[HSE06 (relaxed in HSE06)] oxygen vacancy in amorphous In2O3, 180-atom sample no. 5, Fermi level at the conduction band minimum, against ½O2 (remark: a learned potential made the glass; not checked against measurements): E_f + Em (lowest formation energy, long-range migration barrier), q = +2 = 2.01 eV
[harmonic transition-state theory on rev-vdW-DF2] reaction MoO(PhEt)* → Mo(PhEt)* + O* on Mo(110), PhEt: ethylbenzene (remark: this method missed its lab check on barriers; the saddle has no imaginary mode on a rigid slab): base-10 logarithm of the forward reaction rate constant in s⁻¹ at 200 °C = 4.4, base-10 logarithm of the forward reaction rate constant in s⁻¹ at 300 °C = 5.9, base-10 logarithm of the forward reaction rate constant in s⁻¹ at 400 °C = 6.9, log10 of the reverse rate coefficient in s⁻¹ per surface site at 300 °C, for unit coverages of the reacting species = 4.6